First-principles data

r2SCAN+D3(BJ) gives a sheet of WMoS2Se2 (Pm, monoclinic) (number of layers: 2) (remark: doubtful) a conduction band minimum below the vacuum level of 5.1 eV.